Computed values

We ran r²SCAN on a randomly mixed alloy of Ca1.3Ba0.7CuO3 (Immm, #71) and found that its mean nearest neighbour distances (Ba–O) is 2.67 Å and its mean nearest neighbour distances (Ca–O) is 2.51 Å.
We ran r²SCAN on dilute O_{B} in AlB2-type B2Mg (P6/mmm, #191) (remark: with a chemical potential of -0.27 eV for the replaced atom) and found that its heat of solution from its element is -1.94 eV.
We ran r²SCAN on the (20-1) facet of NiS4V2 (C2/m, #12) (terminated by S over VS) and found that its surface energy is 0.51 J/m².
When interstitial Si diffusion in rutile GeO2 (q = +2) is calculated with HSE (remark: At the lowest form or the saddle a carrier is only weakly bound, and spreads over much of the supercell), the migration barrier (along [0 0 1]) is 1.85 eV.
When the (110) facet of NbSe4Tl3 (I-43m, #217) (terminated by a half-occupied layer of Tl over Se, from the bulk band edges) is calculated with r²SCAN+rVV10, the ionization potential is 5.35 eV.
When the (110) facet of CoNSr2Zn (P4/mmm, #123) (terminated by a half-occupied layer of Sr over CoZnN) is calculated with r²SCAN, the surface energy is 0.86 J/m².
We ran HSE on v_{N} in rock-salt NY and found that its transition level above valence band (+3/+2) is 0.16 eV and its transition level below conduction band (+3/+2) is 0.93 eV.
We ran HSE on a randomly mixed alloy of LaIn0.375Y0.625O3 (Pnma, #62) and found that its calculated band gap with spin-orbit coupling is 5.45 eV.
When the (010) surface of Mn2GeS4 (Pnma) (ending in half a plane of Mn over S, from the bulk band edges) is calculated with r²SCAN, the electron affinity is 3.92 eV.
When EuBr2F (P63/mmc) is calculated with r²SCAN+rVV10, the energy of formation is -2.58 eV per atom.
When the (010) facet of oP10-B4Fe (terminated by a half-occupied layer of Fe over B) is calculated with r²SCAN, the outer atoms move out from slab middle (Fe) is 0.00 Å.
When C7H8MnN4O3 (P-1) is calculated with r²SCAN+rVV10, the calculated layer band gap is 1.99 eV and the calculated layer least direct gap within one spin is 2.00 eV.